Simulation summary

Compound & System & Functional & Remark & C_Q (e²qQ/h) of ¹⁷O [MHz] & Quadrupole asymmetry parameter η \\
\hline
low-density a-InGaZnO$_4$ (ρ = 5.24 g/cm³) & O atom (bonded to 2 In and 2 Zn; 3.97 Å from the defect) at an O vacancy (charge 0; the missing O was bonded to 1 Ga and 2 Zn; nearest metals Ga at 1.6 Å, Zn at 1.7 Å, Zn at 2.1 Å, Zn at 2.9 Å and Ga at 3.0 Å) & r2SCAN meta-GGA & such values missed their lab check; a learned potential made the glass; includes a lasting rearrangement of the glass & -1.15 & 0.53 \\